DFT results

## amorphous SiO2 with 4.1 OH per 100 Å² of surface, bis(tert-butylimido)bis(dimethylamido)molybdenum adsorbed on a full inhibitor layer of trimethoxy(propyl)silane (bound by Si(nPr)(OMe)3 + H* → SiC5H13O2* + CH4O; 2.8 per nm²), less one molecule per cell,, in-plane cell area 1.45 nm², pressure of the gas 10 Pa
transition-state theory on optB88-vdW//r²SCAN+rVV10 results
remark: not checked against measurements; one patch of a glass that a learned potential made; the slab has a lower form; with estimated vibrations
log10 of the equilibrium fractional coverage by the intact molecule, ignoring reactions (250 °C): -3.6

## bare W(110) surface, trichloro(cyclopentadienyl)hafnium adsorbed on a full inhibitor layer of acetylacetone (enol) (bound by Hacac → C5H7O2* + ½ H2; 2.7 per nm²), less one molecule per cell,, in-plane cell area 1.48 nm², pressure of the gas 10 Pa
transition-state theory on rev-vdW-DF2//r²SCAN+rVV10 results
remark: not checked against measurements; with estimated vibrations
log10 of the equilibrium fractional coverage by the intact molecule, ignoring reactions (250 °C): 0.0

## amorphous Si3N4 film surface with NH2 and NH site densities of 4.3 and 4.3 nm⁻², respectively, 2,2,6,6-tetramethyl-3,5-heptanedione (enol) adsorbed, in-plane cell area 2.33 nm², pressure of the gas 10 Pa
transition-state theory on r²SCAN+rVV10 results
remark: not checked against measurements; one patch of a glass that a learned potential made; the slab has a lower form
log10 of the equilibrium fractional coverage by the intact molecule, ignoring reactions (250 °C): -6.7

## bare Cu(111) surface, HfCl4 adsorbed on a full inhibitor layer of (dimethylamino)dimethyl(octyl)silane (bound by SiMe2(nOct)(NMe2) → SiC12H28N* + ½ H2; 1.3 per nm²), less one molecule per cell,, in-plane cell area 1.48 nm², pressure of the gas 10 Pa
transition-state theory on r²SCAN+rVV10 results
remark: not checked against measurements; with estimated vibrations
log10 of the equilibrium fractional coverage by the intact molecule, ignoring reactions (250 °C): 0.0

## bare Ru(0001), RuO4 adsorbed on a full inhibitor layer of methanesulfonic acid (bound by MeSO3H → CH3SO3* + ½ H2; 5.7 per nm²), 1.57 nm² cell, gas at 10 Pa
transition-state theory on rev-vdW-DF2//r²SCAN+rVV10 results
remark: not checked against measurements; each molecule is taken to wait as the bound ion; the adsorbed precursor is ionized, so this holds only at about one per cell; with estimated vibrations
log10 of the equilibrium fractional coverage by the intact molecule, ignoring reactions (250 °C): 0.0

## amorphous HfO2 with 6.7 OH per 100 Å² of surface, dimethylbis(methylcyclopentadienyl)hafnium adsorbed on a full inhibitor layer of acetic acid (bound by AcOH + OH* → C2H3O2* + H2O; 6.7 per nm²), in-plane cell area 1.19 nm², pressure of the gas 10 Pa
transition-state theory on HSE06-D3(BJ)//r²SCAN+rVV10 results
remark: not checked against measurements; one patch of a glass that a learned potential made; with estimated vibrations
log10 of the equilibrium fractional coverage by the intact molecule, ignoring reactions (250 °C): -7.0

## clean TiN(100), bis(ethylcyclopentadienyl)ruthenium adsorbed on a full inhibitor layer of butanal (bound by butanal → C4H7O* + ½ H2; 5.6 per nm²), less one molecule per cell,, in-plane cell area 1.78 nm², pressure of the gas 10 Pa
transition-state theory on r²SCAN+rVV10 results
remark: not checked against measurements; with estimated vibrations
log10 of the equilibrium fractional coverage by the intact molecule, ignoring reactions (250 °C): -8.6

## amorphous TiO2 with 4.1 OH per 100 Å² of surface, dicarbonyl(methylcyclopentadienyl)(nitrosyl)molybdenum adsorbed, in-plane cell area 1.46 nm², pressure of the gas 10 Pa
transition-state theory on rev-vdW-DF2//r²SCAN+rVV10 results
remark: not checked against measurements; one patch of a glass that a learned potential made
log10 of the equilibrium fractional coverage by the intact molecule, ignoring reactions (250 °C): -7.4

## hydroxylated m-ZrO2(-111), bridging OH coverage 4.5 nm⁻², tricarbonyl(trimethylenemethane)ruthenium adsorbed on a full inhibitor layer of acetylacetone (enol) (bound by Hacac + OH* → C5H7O2* + H2O; 3.0 per nm²), less one molecule per cell,, in-plane cell area 1.33 nm², pressure of the gas 10 Pa
transition-state theory on ωB97M-V//r²SCAN+rVV10 results
remark: not checked against measurements; the reference layer relaxed to a lower form; with estimated vibrations
log10 of the equilibrium fractional coverage by the intact molecule, ignoring reactions (250 °C): -7.9